Computed values

HSE06 gives In-site Sn with added F close to the a-HfO2/a-In2O3 interface (6.6 angstroms inside the In2O3 (amorphous) from interface 1) (remark: one site in one model) a net spin magnetic moment in charge state 0 of 0.00 μ_B. HSE06 gives interstitial C near the interface of nitrided SiO2 on the polar faces of 4H-SiC (5.6 Å into the amorphous SiO2 from interface 2, the C face, (000-1), of 4H-SiC against nitrided SiO2, bonded to 2 O + 1 Si at charge +2, bonded to 1 O + 2 Si at charge -2) (remark: one site in one model) a net spin magnetic moment in charge state +2 of 0.00 μ_B, a shortest bond length of the C atom, to O, charge state +2 of 1.253 Å and an IAO charge on the carbon atom (q = +2) of 0.37 e.